Computed values

| Compound | Space group | Method | Electron effective mass [mₑ] |
|---|---|---|---|
| Ag1 Ga1 Mg2 Se1 Te3 | Cm | HSE | 0.16 |